{"formula": "Al2Pt", "sg": "Fm-3m", "case": "point defect Al_i", "xc": "r2SCAN", "Ω_rel (supercell size: 192 sites) [Å^3]": 6.7, "d_min(defect–Al) [angstrom]": 2.71, "QTAIM charge of the Al defect atom [e]": 1.70}
{"formula": "amorphous Al2O3 with 7.2 OH per nm²", "case": "S atom (in F2S; bonded to 2 F, and to O of the surface) of reacted SF4 (split into F2OS (with O from the slab, with no bond to the surface), HF (with H from the slab, with no bond to the surface) and F (on Al)), coverage 0.90 per nm²", "xc": "r²SCAN on r²SCAN+rVV10 geometries", "remark": "one small patch, and a learned potential made the glass; the surface is metastable, as it has a lower form; other products may be lower; less sure, as electrons probably drifted into a level that the hole pulls down", "Bader charge of S with the core hole (hole charge included) [e]": 2.28, "ΔN_Bader of the adsorbate (core-hole state minus ground state, overestimates charge transfer)": 0.63}
{"formula": "*CH3CH(CH3)C(CH3)CH3 → *CH3C(CH3)C(CH3)CH3 + *H on RuAl(100) (Al-terminated)", "xc": "harmonic transition-state theory on RPBE//rev-vdW-DF2", "log10 k_f(200 °C) in s⁻¹": 3.5, "log10 k_f(300 °C) in s⁻¹": 5.2, "log10 k_f(400 °C) in s⁻¹": 6.5, "log10 k_b (s⁻¹ per site, unit coverages) at 300 °C": 9.2}
{"formula": "m-ZrO2", "case": "point defect O_i, charge +1, spin 1/2, about C1 symmetry, nucleus: Zr with 8 O at 2.07 to 2.59 Å, 2.59 Å from the atom with the most spin", "xc": "HSE06", "remark": "this charge is never the stable one; the isotropic part is numerically unsure by about 3 MHz; the isotropic part lacks core polarization", "A(⁹¹Zr) principal value (smallest in magnitude) [MHz]": 2.87, "zirconium-91 principal hyperfine coupling (intermediate in magnitude) [MHz]": 3.00, "⁹¹Zr hyperfine interaction tensor eigenvalue of greatest magnitude [MHz]": 3.18}
{"formula": "wurtzite AlN with Mg on 12.5% of the cation sites and Si on 12.5% of the cation sites", "case": "stress-free, one quasi-random Al36Mg6Si6N48 cell", "xc": "r²SCAN+rVV10", "crystallographic density [g cm⁻³]": 3.239, "effective polar phonon frequency perpendicular to c [cm⁻¹]": 656, "effective frequency of polar phonons polarized along c [cm⁻¹]": 609}
{"formula": "Al0.75Sc0.25N (wurtzite), Si content 6.25% of cation sites, compensating cation vacancies 2.08% of cation sites", "case": "(0001) film at -2% biaxial strain, one quasi-random Al32Sc12Si3N48 cell", "xc": "LDA", "remark": "the same calculation in r2SCAN+rVV10 missed its lab check", "ion-clamped dielectric constant perpendicular to c": 5.14, "electronic contribution-only relative permittivity ε_∞,33, 3 ∥ c": 5.41}
{"formula": "a free-standing (010) film of 10 cation layers cut from β (C2/m) Ga2O3", "case": "indexed on a 12.2 × 3.0 × 5.8 Å cell, with 3 HCl taken up on each face per 69 Å² cell", "xc": "r²SCAN+rVV10", "remark": "not checked against measurements; sensitive to the arrangement of H", "percent change in the distance between cation planes 1 and 2 with respect to the bulk (counting from the side with the higher vacuum level) [%]": 3.2, "percent change in the distance between cation planes 2 and 3 with respect to the bulk (counting from the side with the higher vacuum level) [%]": -1.7, "percent change in the distance between cation planes 3 and 4 with respect to the bulk (counting from the side with the higher vacuum level) [%]": 1.5, "percent change in the distance between cation planes 4 and 5 with respect to the bulk (counting from the side with the higher vacuum level) [%]": -1.0, "percent change in the distance between cation planes 5 and 6 with respect to the bulk (counting from the side with the higher vacuum level) [%]": 0.3, "percent change in the distance between cation planes 6 and 7 with respect to the bulk (counting from the side with the higher vacuum level) [%]": -0.4}
{"formula": "gas-phase DEA reaction FeF3 + e⁻ → FeF2⁻ + F", "xc": "ωB97M-V//ωB97X-D3(BJ)", "remark": "not checked against measurements; unsure, as CCSD(T) disagrees", "minimum energy thermochemically required for the reaction at 0 K [eV]": 1.87}